PtMgPb3Te5 (space group R3m) was studied in BEEF-vdW, where its mean density of states in a window of roughly ±0.2 eV centred on EF equals 0.390 states/eV per atom. Within PBEsol, VGe2 (space group I4/mmm) is found to have a mean density of states in a window of roughly ±0.2 eV centred on EF of 0.426 states/eV per atom, a Fermi velocity averaged over the Fermi surface of 4.833 10⁵ m/s, a G_Hill of 113.7 GPa, a modulus of elasticity (Hill average) of 271.2 GPa, an elastic stiffness constant C11 of 232.4 GPa and an elastic stiffness constant C12 of 127.1 GPa. RuRhPtAl3 (space group Amm2) (+3% biaxial strain in the (001) plane, other dimensions held) was studied in r2SCAN, where its mean density of states in a window of roughly ±0.2 eV centred on EF equals 0.227 states/eV per atom, its strain-induced change in total energy equals 34.78 meV atom⁻¹ and its average in-plane stress (σxx + σyy)/2 (tensile > 0) equals 12.71 GPa. Within MVS, AlNiRuNb (space group I-4m2) (at 2 GPa) is found to have a mean density of states in a window of roughly ±0.2 eV centred on EF of 0.661 states/eV per atom and a Fermi velocity averaged over the Fermi surface of 2.401 10⁵ m/s. Sn2CuAg (space group P4/mmm) was studied in WC (remark: doubtful), where its mean density of states in a window of roughly ±0.2 eV centred on EF equals 0.339 states/eV per atom and its Fermi velocity averaged over the Fermi surface equals 9.985 10⁵ m/s. SiGe4C (space group P3m1) (+2.25% uniaxial strain along [1-100], other dimensions held) was studied in OFR2, where its mean density of states in a window of roughly ±0.2 eV centred on EF equals 0.079 states/eV per atom. Cd2Ir3Zr2 (space group R-3m) (-2.4% uniaxial strain along [1-100]) was studied in PBEsol, where its mean density of states in a window of roughly ±0.2 eV centred on EF equals 0.499 states/eV per atom, its strain-induced change in total energy equals 5.743 meV atom⁻¹ and its stress along the uniaxial loading direction (positive for tension) equals -4.200 GPa. Within LDA, PbSi3 (space group C2/m) (on the lattice of GeSi3) is found to have a mean density of states in a window of roughly ±0.2 eV centred on EF of 0.156 states/eV per atom. Within PBEsol, Rh2MgB2 (space group I4/mmm) (on the lattice of MgCo2B2) is found to have a mean density of states in a window of roughly ±0.2 eV centred on EF of 0.202 states/eV per atom, a direction-averaged Drude plasma frequency of 4.588 eV, a ħω_p,ab of 5.051 eV, a Drude ħω_p (c-axis component) of 3.484 eV and an out-of-plane (c-axis) ρλ product of 28.48 10⁻¹⁶ Ω m². Within r²SCAN-L, D022 Ni3Ta (space group I4/mmm) (+2.4% biaxial strain in the (100) plane) is found to have a mean density of states in a window of roughly ±0.2 eV centred on EF of 0.396 states/eV per atom, a Fermi velocity averaged over the Fermi surface of 4.200 10⁵ m/s, a strain-induced change in total energy of 9.668 meV atom⁻¹ and an average in-plane stress (σxx + σyy)/2 (tensile > 0) of 5.550 GPa. Ir4EuSrGe4 (space group Cmmm) was studied in PBEsol, where its mean density of states in a window of roughly ±0.2 eV centred on EF equals 0.622 states/eV per atom, its spin polarization near EF equals 55.67 %, its G_Hill equals 77.15 GPa, its modulus of elasticity (Hill average) equals 191.6 GPa, its largest on-site spin moment equals 6.722 μ_B and its VRH Poisson's ratio equals 0.242. ZnCuBa2 (space group R3m) was studied in optPBE-vdW, where its mean density of states in a window of roughly ±0.2 eV centred on EF equals 0.869 states/eV per atom and its Fermi velocity averaged over the Fermi surface equals 3.771 10⁵ m/s. Within optB88-vdW, MoW (space group P42/mmc) is found to have a mean density of states in a window of roughly ±0.2 eV centred on EF of 0.505 states/eV per atom. Within optB86b-vdW, Ni2SrAs2 (space group I4/mmm) (+3% biaxial strain in the (100) plane) is found to have a mean density of states in a window of roughly ±0.2 eV centred on EF of 0.627 states/eV per atom, a strain-induced change in total energy of 13.42 meV atom⁻¹ and an average in-plane stress (σxx + σyy)/2 (tensile > 0) of 3.840 GPa. Within LDA, A15 BiNb3 is found to have a mean density of states in a window of roughly ±0.2 eV centred on EF of 0.459 states/eV per atom. Within WC, HgP2 (space group C2/m) is found to have a mean density of states in a window of roughly ±0.2 eV centred on EF of 0.376 states/eV per atom and a Fermi velocity averaged over the Fermi surface of 7.570 10⁵ m/s. Ta4SiC2As (space group P-6m2) was studied in r²SCAN+SOC, where its mean density of states in a window of roughly ±0.2 eV centred on EF equals 0.234 states/eV per atom. Cu2AlBa (space group R3m) (on the lattice of BaMgCu2) was studied in PBEsol, where its mean density of states in a window of roughly ±0.2 eV centred on EF equals 0.742 states/eV per atom, its Fermi velocity averaged over the Fermi surface equals 4.515 10⁵ m/s, its direction-averaged Drude plasma frequency equals 4.763 eV, its ħω_p,ab equals 5.538 eV, its Drude ħω_p (c-axis component) equals 2.595 eV and its ρ0λ averaged over transport directions equals 13.92 10⁻¹⁶ Ω m². Within LDA, Ga4Ag2YCa (space group Amm2) is found to have a mean density of states in a window of roughly ±0.2 eV centred on EF of 0.330 states/eV per atom. AlTi2O (space group P63/mmc) was studied in r2SCAN, where its mean density of states in a window of roughly ±0.2 eV centred on EF equals 0.626 states/eV per atom. PtLaAs (space group I41md) (+3% biaxial strain in the (110) plane, other dimensions held) was studied in HSE06, where its mean density of states in a window of roughly ±0.2 eV centred on EF equals 0.329 states/eV per atom, its strain-induced change in total energy equals 31.28 meV atom⁻¹ and its average in-plane stress (σxx + σyy)/2 (tensile > 0) equals 6.836 GPa. Within LDA, TlSiTe3 (space group P-31m) is found to have a mean density of states in a window of roughly ±0.2 eV centred on EF of 0.411 states/eV per atom. IrCrTa2 (space group P4/mmm) was studied in HISS, where its mean density of states in a window of roughly ±0.2 eV centred on EF equals 0.459 states/eV per atom and its Fermi velocity averaged over the Fermi surface equals 4.473 10⁵ m/s. Within PBEsol, HfZr4Zn3 (space group P4/mmm) is found to have a mean density of states in a window of roughly ±0.2 eV centred on EF of 0.748 states/eV per atom, a G_Hill of 38.41 GPa, a modulus of elasticity (Hill average) of 103.3 GPa, an elastic stiffness constant C11 of 158.2 GPa, an elastic stiffness constant C12 of 65.44 GPa and an elastic stiffness constant C13 of 106.3 GPa.